DFT results

Crystal & Symmetry & System & Theory & Remark & Highest-frequency Γ mode without LO–TO splitting [cm⁻¹] \\
\hline
AgLa$_2$Si & Fm-3m & - & DFT-PBEsol & without LO-TO splitting & 190 \\
GeLa$_2$Zn & Fm-3m & - & HISS+SOC & without LO-TO splitting & 141 \\
In3Al2P2Sb3 & R3m & -1.5% biaxial strain in the (0001) plane & DFT-r2SCAN & without LO-TO splitting & 425 \\
CaIr$_3$Ti$_2$ & P4/mmm & - & DFT-PBEsol & without LO-TO splitting & 333 \\